Compound	Space group	Case	Method	Remark	Formation energy from the elements [eV per atom]	experimental value
tetragonal CoNi2Cu2	I4/mmm	-	MACE-MPA-0 (machine-learned potential)	-	0.0	-
rhombohedral SnSb2Te4	R-3m	freestanding sheet, 1L	r2SCAN+rVV10	doubtful: it includes the strain energy of another functional's geometry	-0.1	-
tetragonal GaVSe4	I-4	-	GGA-PBEsol	-	-0.4	-
MoPBr	P63mc	-	MACE-MPA-0 (machine-learned potential)	doubtful: it includes the strain energy of another functional's geometry	-0.1	-
hexagonal NbO2 (niobium(IV) oxide)	P6_3/mmc	-	LDA	-	-2.6	NbO2 (deformed rutile, I41/a): formation enthalpy -190.4 kcal/mol (298.15 K, third-law analysis of data at 1673-1823 K, H2 reduction equilibrium)
rhombohedral ordered In0.8Al0.2P	R3m	-	GGA-PBE	-	-0.3	-
monoclinic ordered Ga0.375Al0.625Sb	Cm	-	GGA-PBE	-	-0.2	-
rock-salt niobium(IV) carbide	Fm-3m	-	r²SCAN	doubtful: it includes the strain energy of another functional's geometry	-0.7	formation enthalpy -33.7 kcal/mol (cubic face-centered)
monoclinic ordered Sn0.5Si0.5O2	Pc	-	GGA-PBEsol	-	-2.1	-
hexagonal Ni2SbTe2	P6_3/mmc	-	LDA	doubtful: it includes the strain energy of another functional's geometry	-0.3	-
trigonal CsRb3IrCuC4	P3m1	-	GGA-PBE	doubtful: it includes the strain energy of another functional's geometry	0.1	-
monoclinic In3GaAl2As6	Pm	-	PET-OMat-S (machine-learned potential)	-	-0.3	-